Calculated properties

With PBEsol, we obtain for Pt substituting for In in In [I4/mmm] (1 in 32) (remark: doubtful: the cells may differ in a second way, such as a distortion that only some of them made, so their differences needn't come from the stated change) a mean distance from the doped site to its 12 nearest neighbours of 3.310 Å. With r²SCAN, we obtain for B substituting for Te (12-fold site) in Pd20Te7 [R-3] (1 in 7) a mean distance from the doped site to its 12 nearest neighbours of 2.934 Å and a change in volume per atom of -2.317 %. Calculations on Sb replacing Sn (site 1 of 4) in SrY₂Sn₉ [P4/mmm] (1 out of 18) with r²SCAN yield a mean distance from the doped site to its 12 nearest neighbours of 3.431 Å and a change in volume per atom of 0.427 %. Calculations on Ca replacing Sr (site 1 of 2) in LiSr₃Ru₂O₉ [P-3] (1 out of 9) with r²SCAN (remark: doubtful: the cell's symmetry or starting geometry may have kept it from a lower structure) yield a mean distance from the doped site to its 12 nearest neighbours of 2.721 Å.